First-principles data

gaseous CH3NC(CH3)NCO, 10 Pa in N₂ carrier gas at 100 Pa / unimolecular rate theory on r2SCAN-D4//PBE0-D3(BJ) (remark: the same calculation in ωB97M-V missed its lab check on main-group rates; faster routes may be missing) / log10 of the total rate of unimolecular breakdown in one step, in s⁻¹, at 100 °C: -10.3 / log10 of the total rate of unimolecular breakdown in one step, in s⁻¹, at 200 °C: -5.1 / log10 of the total rate of unimolecular breakdown in one step, in s⁻¹, at 300 °C: -1.8 / log10 of the total rate of unimolecular breakdown in one step, in s⁻¹, at 400 °C: 0.6 / temperature at which the overall one-step unimolecular dissociation rate reaches 0.01 s⁻¹: 290 °C
gaseous AlH2Br, 10 Pa in N₂ carrier gas at 100 Pa / unimolecular rate theory on ωB97M-V//PBE0-D3(BJ) (remark: this method missed its lab check on main-group rates) / log10 of the total rate of unimolecular breakdown in one step, in s⁻¹, at 100 °C: -27.8 / log10 of the total rate of unimolecular breakdown in one step, in s⁻¹, at 200 °C: -19.6 / log10 of the total rate of unimolecular breakdown in one step, in s⁻¹, at 300 °C: -14.2 / log10 of the total rate of unimolecular breakdown in one step, in s⁻¹, at 400 °C: -10.5
gaseous Al(CH3CH(CH3)O)(N(CH3)2)2, 10 Pa in N₂ carrier gas at 100 Pa / unimolecular rate theory on CCSD(T)//PBE0-D3(BJ) (remark: the same calculation in ωB97M-V missed its lab check on main-group rates) / log10 of the total rate of unimolecular breakdown in one step, in s⁻¹, at 100 °C: -9.6 / log10 of the total rate of unimolecular breakdown in one step, in s⁻¹, at 200 °C: -4.8 / log10 of the total rate of unimolecular breakdown in one step, in s⁻¹, at 300 °C: -1.5 / log10 of the total rate of unimolecular breakdown in one step, in s⁻¹, at 400 °C: 0.7 / temperature at which the overall one-step unimolecular dissociation rate reaches 0.01 s⁻¹: 285 °C
gaseous HCHO, 10 Pa in N₂ carrier gas at 100 Pa / unimolecular rate theory on ωB97M-V//PBE0-D3(BJ) (remark: this method missed its lab check on main-group rates) / log10 of the total rate of unimolecular breakdown in one step, in s⁻¹, at 100 °C: -37.4 / log10 of the total rate of unimolecular breakdown in one step, in s⁻¹, at 200 °C: -27.3 / log10 of the total rate of unimolecular breakdown in one step, in s⁻¹, at 300 °C: -20.6 / log10 of the total rate of unimolecular breakdown in one step, in s⁻¹, at 400 °C: -16.0
gaseous Al(CH3CH(CH2)CH3)2Cl, 10 Pa in N₂ carrier gas at 100 Pa / unimolecular rate theory on r2SCAN-D4//PBE0-D3(BJ) (remark: the same calculation in ωB97M-V missed its lab check on main-group rates) / log10 of the total rate of unimolecular breakdown in one step, in s⁻¹, at 100 °C: -0.6 / log10 of the total rate of unimolecular breakdown in one step, in s⁻¹, at 200 °C: 2.3 / log10 of the total rate of unimolecular breakdown in one step, in s⁻¹, at 300 °C: 4.2 / log10 of the total rate of unimolecular breakdown in one step, in s⁻¹, at 400 °C: 5.5 / temperature at which the overall one-step unimolecular dissociation rate reaches 0.01 s⁻¹: 65 °C
gaseous AlH2(CH3), 10 Pa in N₂ carrier gas at 100 Pa / unimolecular rate theory on ωB97M-V//PBE0-D3(BJ) (remark: this method missed its lab check on main-group rates) / log10 of the total rate of unimolecular breakdown in one step, in s⁻¹, at 100 °C: -27.5 / log10 of the total rate of unimolecular breakdown in one step, in s⁻¹, at 200 °C: -18.9 / log10 of the total rate of unimolecular breakdown in one step, in s⁻¹, at 300 °C: -13.3 / log10 of the total rate of unimolecular breakdown in one step, in s⁻¹, at 400 °C: -9.3 / temperature at which the overall one-step unimolecular dissociation rate reaches 0.01 s⁻¹: 710 °C
gaseous Al(CH3CH(CH3)O)Cl2, 10 Pa in 100 Pa of N2 / unimolecular rate theory on CCSD(T)//PBE0-D3(BJ) (remark: the same calculation in ωB97M-V missed its lab check on main-group rates) / log10 of the total rate of unimolecular breakdown in one step, in s⁻¹, at 100 °C: -6.2 / log10 of the total rate of unimolecular breakdown in one step, in s⁻¹, at 200 °C: -1.3 / log10 of the total rate of unimolecular breakdown in one step, in s⁻¹, at 300 °C: 1.3 / log10 of the total rate of unimolecular breakdown in one step, in s⁻¹, at 400 °C: 3.1 / temperature at which the overall one-step unimolecular dissociation rate reaches 0.01 s⁻¹: 180 °C
gaseous AlH2(CH2CHCH2), 10 Pa in N₂ carrier gas at 100 Pa / unimolecular rate theory on CCSD(T)//PBE0-D3(BJ) (remark: the same calculation in ωB97M-V missed its lab check on main-group rates) / log10 of the total rate of unimolecular breakdown in one step, in s⁻¹, at 100 °C: -4.7 / log10 of the total rate of unimolecular breakdown in one step, in s⁻¹, at 200 °C: -1.0 / log10 of the total rate of unimolecular breakdown in one step, in s⁻¹, at 300 °C: 1.4 / log10 of the total rate of unimolecular breakdown in one step, in s⁻¹, at 400 °C: 3.1 / temperature at which the overall one-step unimolecular dissociation rate reaches 0.01 s⁻¹: 170 °C
gaseous Al(N(CH3)2)I2, 10 Pa in N₂ carrier gas at 100 Pa / unimolecular rate theory on r2SCAN-D4//PBE0-D3(BJ) (remark: the same calculation in ωB97M-V missed its lab check on main-group rates) / log10 of the total rate of unimolecular breakdown in one step, in s⁻¹, at 100 °C: -7.9 / log10 of the total rate of unimolecular breakdown in one step, in s⁻¹, at 200 °C: -3.3 / log10 of the total rate of unimolecular breakdown in one step, in s⁻¹, at 300 °C: -0.4 / log10 of the total rate of unimolecular breakdown in one step, in s⁻¹, at 400 °C: 1.7 / temperature at which the overall one-step unimolecular dissociation rate reaches 0.01 s⁻¹: 240 °C
gaseous SiH3Cl, 10 Pa in 100 Pa of N2 / unimolecular rate theory on CCSD(T)//PBE0-D3(BJ) (remark: the same calculation in ωB97M-V missed its lab check on main-group rates) / log10 of the total rate of unimolecular breakdown in one step, in s⁻¹, at 100 °C: -24.3 / log10 of the total rate of unimolecular breakdown in one step, in s⁻¹, at 200 °C: -16.5 / log10 of the total rate of unimolecular breakdown in one step, in s⁻¹, at 300 °C: -11.5 / log10 of the total rate of unimolecular breakdown in one step, in s⁻¹, at 400 °C: -8.0 / temperature at which the overall one-step unimolecular dissociation rate reaches 0.01 s⁻¹: 700 °C
gaseous SiH2Cl2, 10 Pa in N₂ carrier gas at 100 Pa / unimolecular rate theory on CCSD(T)//PBE0-D3(BJ) (remark: the same calculation in ωB97M-V missed its lab check on main-group rates) / log10 of the total rate of unimolecular breakdown in one step, in s⁻¹, at 100 °C: -28.1 / log10 of the total rate of unimolecular breakdown in one step, in s⁻¹, at 200 °C: -19.3 / log10 of the total rate of unimolecular breakdown in one step, in s⁻¹, at 300 °C: -13.6 / log10 of the total rate of unimolecular breakdown in one step, in s⁻¹, at 400 °C: -9.7 / temperature at which the overall one-step unimolecular dissociation rate reaches 0.01 s⁻¹: 770 °C
gaseous Ta(N(CH3)2)5, 10 Pa in N₂ carrier gas at 100 Pa / unimolecular rate theory on r2SCAN-D4//PBE0-D3(BJ) (remark: the same calculation in ωB97M-V missed its lab check on main-group rates) / log10 of the total rate of unimolecular breakdown in one step, in s⁻¹, at 100 °C: -4.6 / log10 of the total rate of unimolecular breakdown in one step, in s⁻¹, at 200 °C: -0.7 / log10 of the total rate of unimolecular breakdown in one step, in s⁻¹, at 300 °C: 1.9 / log10 of the total rate of unimolecular breakdown in one step, in s⁻¹, at 400 °C: 3.7 / temperature at which the overall one-step unimolecular dissociation rate reaches 0.01 s⁻¹: 160 °C
gaseous Ir(MeCp)(cod), 10 Pa in 100 Pa of N2, cod: 1,5-cyclooctadiene / unimolecular rate theory on ωB97M(2)//PBE0-D3(BJ) (remark: the same calculation in ωB97M-V missed its lab check on main-group rates; faster routes may be missing) / log10 of the total rate of unimolecular breakdown in one step, in s⁻¹, at 100 °C: -35.3 / log10 of the total rate of unimolecular breakdown in one step, in s⁻¹, at 200 °C: -23.7 / log10 of the total rate of unimolecular breakdown in one step, in s⁻¹, at 300 °C: -16.8 / log10 of the total rate of unimolecular breakdown in one step, in s⁻¹, at 400 °C: -12.2 / temperature at which the overall one-step unimolecular dissociation rate reaches 0.01 s⁻¹: 765 °C
gaseous SiH3N(CH3)2, 10 Pa in N₂ carrier gas at 100 Pa / unimolecular rate theory on PBE0-D3(BJ) (remark: the same calculation in ωB97M-V missed its lab check on main-group rates) / log10 of the total rate of unimolecular breakdown in one step, in s⁻¹, at 100 °C: -20.7 / log10 of the total rate of unimolecular breakdown in one step, in s⁻¹, at 200 °C: -13.4 / log10 of the total rate of unimolecular breakdown in one step, in s⁻¹, at 300 °C: -8.7 / log10 of the total rate of unimolecular breakdown in one step, in s⁻¹, at 400 °C: -5.3 / temperature at which the overall one-step unimolecular dissociation rate reaches 0.01 s⁻¹: 540 °C
gaseous AlH(N(CH3)2)2, 10 Pa in N₂ carrier gas at 100 Pa / unimolecular rate theory on PBE0-D3(BJ) (remark: the same calculation in ωB97M-V missed its lab check on main-group rates) / log10 of the total rate of unimolecular breakdown in one step, in s⁻¹, at 100 °C: -11.0 / log10 of the total rate of unimolecular breakdown in one step, in s⁻¹, at 200 °C: -5.8 / log10 of the total rate of unimolecular breakdown in one step, in s⁻¹, at 300 °C: -2.5 / log10 of the total rate of unimolecular breakdown in one step, in s⁻¹, at 400 °C: -0.1 / temperature at which the overall one-step unimolecular dissociation rate reaches 0.01 s⁻¹: 315 °C
gaseous Al(N(CH3)2)2F, 10 Pa in N₂ carrier gas at 100 Pa / unimolecular rate theory on PBE0-D3(BJ) (remark: the same calculation in ωB97M-V missed its lab check on main-group rates) / log10 of the total rate of unimolecular breakdown in one step, in s⁻¹, at 100 °C: -10.2 / log10 of the total rate of unimolecular breakdown in one step, in s⁻¹, at 200 °C: -5.2 / log10 of the total rate of unimolecular breakdown in one step, in s⁻¹, at 300 °C: -1.9 / log10 of the total rate of unimolecular breakdown in one step, in s⁻¹, at 400 °C: 0.4 / temperature at which the overall one-step unimolecular dissociation rate reaches 0.01 s⁻¹: 295 °C